Calculated properties

1. Pt$_2$B (platinum boride) (Pnnm, #58), (010) slab, 8.4 Å thick: r²SCAN+SOC surface energy 2.08 J m⁻²
2. Sn$_5$Ge$_8$Si (Cm, #8), indium-on-tin substitution (In$_{\mathrm{Sn}}$) (site 2 of 5), 1 out of 15: r²SCAN+SOC (remark: doubtful: it includes the strain energy of another functional's geometry) substitution energy 0.23 eV
3. Pb3SnSe2Te2 (Cm), (010) surface, 11.0 Å film: DFT (PBEsol) surface energy 0.41 J m⁻²
4. SrAg$_2$GeS$_4$ (I222, #23): r²SCAN+D3(BJ) theoretical largest energy gap near the Fermi level 0.829 eV, theoretical HOMO-LUMO energy gap ΔE$_{HL}$ 0.829 eV; vs measured: SrAg2GeS4 (tetragonal): band gap 1.73 eV